[AMSET without the carriers' screening of phonons (r2SCAN's bands fitted to HSE06's, with spin-orbit coupling)] Cu2MgSiSe4 (Pmn21): AMSET-calculated electron mobility μe at 600 K = 180 cm²/Vs, AMSET-calculated power factor (PF) at 600 K, maximised over electron concentration = 5.8 μW/(cm K²), Seebeck coefficient calculated with AMSET at 600 K and an electron concentration of 10¹⁹ cm⁻³ = -181 μV/K, zT_max (n-type, 600 K, assumed κ_lat) = 0.29, AMSET electron mobility along the second-best axis at 600 K = 187 cm²/Vs, inverse electron lifetime due to polar phonons in the impurity-free crystal at 600 K = 42.8 per ps
[DFT-r2SCAN] Sr2LaTa3O11 (Immm): formation enthalpy = -3.37 eV per atom
[DFT-r2SCAN] Pd4Au5 (I4/mmm), (411) surface: surface energy γ = 1.34 J/m^2
[DFT-HSE06] CdSb₂O₆ (No. 162) (remark: without LO-TO splitting): highest phonon wavenumber at q = 0 (without LO–TO splitting) = 683 cm-1
[r2SCAN, from the optical spectrum] V₅Cr (No. 65): free-carrier plasma frequency ωp = 6.26 eV
[Boltzmann equation in r2SCAN] Sr₄Ta₂O₉ (No. 165): fraction of the phonon thermal conductivity carried by interband tunneling at 300 K (r2SCAN BTE) = 24.74 %, κph anisotropy ratio (max/min, 300 K, r2SCAN-BTE) = 1.20, lattice thermal conductivity along the least conductive direction at 300 K (BTE, r2SCAN) = 1.70 W/m-K, average relative linewidth ⟨Γ/ω⟩ at 300 K from the r2SCAN phonon Boltzmann equation = 3.84 %, orientationally averaged κ_lat at 300 K from r2SCAN = 1.82 W/m-K
[DFT-r2SCAN] AuIn (No. 221): current spin polarization P (majority minus minority) = 0.00 %, smallest principal plasma frequency = 9.48 eV, maximum plasma frequency over all directions = 9.48 eV, ρλ product = 7.9 10⁻¹⁶ Ω m², resistivity–mean free path product along the most favorable axis = 7.9 10⁻¹⁶ Ω m², resistivity–mean free path product along the least favorable axis = 7.9 10⁻¹⁶ Ω m²
[DFT-HSE06] Cu2HgIn2S5 (C2221): calculated energy gap = 1.05 eV